[rev-vdW-DF2//r2SCAN+rVV10] fivefold site of GaF3(01-12), ligand transfer F* + BCl3 → Cl* + BFCl2, which hands Cl to a top Ga atom (originally bonded to 5 F; already with 2 Cl in place of as many F), lateral cell area of 2.01 nm² (remark: not checked against measurements; other bonds change too): reaction energy (from the separated reactants to the separated products) = -0.13 eV, reaction energy (from the separated reactants to the adsorbed products, before desorption) = -0.75 eV, desorption energy of the gaseous product = 0.62 eV
[optB88-vdW//rev-vdW-DF2] dissociation of adsorbed Rh(PF3) into adsorbed Rh and adsorbed PF3 on the Rh(111) surface at an initial phosphorus coverage of 6.0 atoms/nm², simulation cell of 1.01 nm² in the surface plane (remark: this method puts whole depositions too far uphill; the surface itself rearranges): reaction energy (each species adsorbed separately) = -0.10 eV
[optB88-vdW//rev-vdW-DF2] reaction Ti(CH3CH(CH3)O)* → Ti* + CH3CH(CH3)O* on Si/Ti-terminated C54-TiSi2(131) (axes a < b < c) (remark: this method puts whole depositions too far uphill): reaction energy (each species adsorbed separately) = 0.58 eV
[rev-vdW-DF2] the reaction Al(CH3)ClF* → AlClF* + CH3* on Al/Ru-terminated RuAl(110) (remark: this method puts whole depositions too far uphill): reaction energy (each species adsorbed separately) = -0.07 eV
[HSE06-D3(BJ)//r2SCAN+rVV10] α-cristobalite SiO2(101) with 4.9 single silanols per nm², reaction O-SiHCl2* + OH → O-SiCl2* + H2O (hydrogen abstraction by a radical; following O-H* + SiHCl3 → O-SiHCl2* + HCl; the grafted Si is bonded to one O of the surface), 1.63 nm² cell (remark: not checked against measurements): reaction energy (from the separated reactants to the separated products) = -1.23 eV, reaction energy (from the separated reactants to the adsorbed products, before desorption) = -1.59 eV, desorption energy of the gaseous product = 0.36 eV
[RPBE//r2SCAN+rVV10] SnO2(110) (rutile, fluorinated, terminal F: 4.7 nm⁻², bridging F: 4.7 nm⁻²), etch step *SnF + *O + HF(g) + H2O(g) → *SnF-F + *O-H + H2O(g), where F is shared with Sn and Sn (HF splitting its H-F bond over SnF and O, with H2O as the proton's relay), lateral cell area of 1.29 nm² (remark: not checked against measurements; other bonds change too; sensitive to the slab's thickness): reaction energy (from the separated reactants to the separated products, at the best site found) = 1.91 eV
[optB88-vdW//rev-vdW-DF2] Al(CH3)2ClI(ads) → Al(CH3)ClI(ads) + CH3(ads) on Al-terminated ZrAl3-type ZrAl3(110) (remark: this method puts whole depositions too far uphill): reaction energy (each species adsorbed separately) = -0.33 eV
[rev-vdW-DF2] loss of one H atom from adsorbed CH3CH2OH to the Ru(0001) surface, leaving CH2CH2OH* and H*, at a CH2CHCHCH2 precoverage of 2.0 per nm², simulation cell of 1.02 nm² in the surface plane (remark: not checked against measurements): reaction energy (each species adsorbed separately) = -0.15 eV
[r2SCAN+rVV10//rev-vdW-DF2] reaction Hf(CH3O)(MeCp)2(CH3)(NH)* → Hf(CH3O)(MeCp)2(CH3)* + NH* on Hf/N-terminated HfN(100) (remark: this method puts whole depositions too far uphill): reaction energy (each species adsorbed separately) = 0.23 eV
[RPBE//rev-vdW-DF2] splitting of surface-bound NiCl2 into surface-bound NiCl and Cl on the Ni/Si-terminated (111) face of NiSi already carrying 5.2 adsorbed iodine atoms per square nanometer, simulation cell of 1.16 nm² in the surface plane (remark: this method puts whole depositions too far uphill; the layer rearranges into a higher form than its reference, and a lower one may exist; it may split as it lands): reaction energy (each species adsorbed separately) = -0.61 eV
[rev-vdW-DF2] reaction Mo(N(CH3)2)2* → Mo(CH3NCH2)(N(CH3)2)* + H* on Mo/Si-terminated tetragonal MoSi2(110) (remark: this method puts whole depositions too far uphill): reaction energy (each species adsorbed separately) = 0.01 eV
[RPBE//r2SCAN+rVV10] Ge(110) with one F on each top Ge atom, etch step F(g) → F (on its neighbour Ge), with the surface's Ge-Ge parted (the first reaction of F• near the Ge-Ge chain bond of (*Ge)(*GeF)2GeF), lateral cell area of 1.36 nm² (remark: not checked against measurements): reaction energy (from the separated reactants to the product) = -2.86 eV